At the HSE06@PBE level, NbTaLi2O6 (R3) (+1.6% uniaxial strain along [0001]) shows a calculated Eg^dir of 5.460 eV.

At the PBE+U level, La2YCu3O6 (C2/m) (remark: doubtful) shows a reciprocal of the direction-averaged inverse hole effective mass of 3.972 m_e.